First-principles data

Compound & Space group & Case & Method & Remark & Highest optical phonon frequency at Γ [cm^-1] \\
\hline
CoTaTi & P3m1 & - & EAM (force field) & without LO-TO splitting & 260 \\
CdHgMg$_{2}$Se$_{4}$ & Pmm2 & +3% shear strain between [010] and [100] & PET-OMAD-S (machine-learned potential) & without LO-TO splitting & 276 \\
γ-TiCu & P4/nmm & at 2 GPa & EAM (force field) & without LO-TO splitting & 276 \\
TaNbC2 & P-3m1 & on the lattice of TaMoC2 & GGA-PBE & without LO-TO splitting & 629 \\